When a film of Ga2O3(100) [C2/m] on PtGeSe(010) [Pca21] is calculated with r2SCAN+rVV10, the work of separation is 0.437 J/m², the shortest distance across is 2.80 Å and the interface dipole is 0.448 eV.

When ordered In0.25Al0.75N [I-42m, tetragonal] (partner: Ag(001)) is calculated with r²SCAN, the work of adhesion to Ag(001) by r2SCAN is 1.02 J/m².

When Fm-3m Cu(100) on P6/mmm NdGa2(0001), fit 4 is calculated with r2SCAN+rVV10, the work of separation is 2.74 J/m², the shortest distance across is 2.43 Å and the contact potential is 0.296 eV.

When P-31m Li2ZrF6(10-11) on Pbcn BiVO4(001) is calculated with r2SCAN+rVV10 with HSE06 band edges, the valence offset (film less substrate) is -2.80 eV and the conduction offset (film less substrate) is 2.64 eV.

When a film of Pd3Te2(010) [Cmcm] on KCl(100) [Fm-3m] is calculated with r2SCAN+rVV10 (remark: this method failed a lab check: work of separation), the work of separation is 0.382 J/m².

We ran r²SCAN on the magnesium zirconium nitride MgZr3N [Cmcm, orthorhombic] and found that its volume is 18.7 Å³/atom.

When a film of Rh(111) [Fm-3m] on NbC(100) [Fm-3m] is calculated with r2SCAN+rVV10, the work of separation is 3.44 J/m², the shortest distance across is 2.07 Å and the contact potential is 1.62 eV.

We ran r2SCAN+rVV10 on a film of Ti2AlN(0001) [P63/mmc] on Ba2NF(0001) [R-3m] and found that its shortest distance across is 2.16 Å and its interface dipole is 2.83 eV.

We ran r2SCAN+rVV10 with HSE06 band edges on MgF2(100) [P42/mnm]/SnF4(001) [I4/mmm] and found that its valence offset (film less substrate) is -0.600 eV and its conduction offset (film less substrate) is 3.49 eV.

We ran r²SCAN on the calcium lead titanium oxide Ca2PbTiO6 [P21/c, monoclinic] (face: (0 0 1)) and found that its surface energy of the lowest termination of (001) is 0.87 J/m².

We ran r2SCAN+rVV10 with HSE06 band edges on NaCl(110) [Fm-3m]/Ga2Te5(101) [I4/m], lattice match 2 and found that its valence offset (film less substrate) is -3.56 eV and its conduction offset (film less substrate) is 1.63 eV.

We ran r2SCAN+rVV10 with HSE06 band edges on Pt(111) [Fm-3m]/MgWO4(010) [P2/c] (remark: this method failed a lab check: a barrier's change between two metals on one substrate) and found that its electron barrier is 1.39 eV and its hole barrier is 3.42 eV.

When CaO(100) [Fm-3m]/TlErS2(0001) [R-3m] is calculated with r2SCAN+rVV10 with HSE06 band edges (remark: 4f levels left out), the valence offset (film less substrate) is -1.38 eV and the conduction offset (film less substrate) is 2.12 eV.

When Im-3m W(110) on I-43m Pd16S7(110) is calculated with r2SCAN+rVV10, the work of separation is 4.28 J/m², the shortest distance across is 2.47 Å and the contact potential is 0.182 eV.

We ran r2SCAN+rVV10 on P63/mmc Zr3Al3C5(0001) on F-43m AlSb(111)A, fit 2 and found that its shortest distance across is 2.14 Å and its interface dipole is -0.916 eV.

When the junction between β-Ga2O3 and β-AlGaO3, coherently strained to (010)-oriented β-Ga2O3 is calculated with a dielectric-dependent hybrid+SOC (remark: this method failed a lab check: barrier for holes), the hole barrier from the first layer into the second is 0.0169 eV.